Computed values

Compound & Space group & Case & Functional & Fluorine adsorption energy calculated with the RPBE functional [eV] \\
\hline
tetragonal NbGeSb & P4/nmm, no. 129 & (001) surface, slab: large & RPBE & -0.083 \\
epsilon1-Cu3Ge & Pmmn & (001) surface, slab: large & RPBE & -0.084 \\
B2 nickel monoaluminide & Pm-3m, no. 221 & (110) surface, slab: large & RPBE & -0.768 \\
orthorhombic hafnium iridium germanide (HfIrGe) & Pnma, no. 62 & (210) surface, slab: large & RPBE & -1.597 \\
YCu4Au8 & I4/mmm & (100) surface, slab: large & RPBE & -1.408 \\
tetragonal Fe$_{5}$GeB$_{2}$ & I4/mcm, no. 140 & (100) surface, slab: large & RPBE & -1.197 \\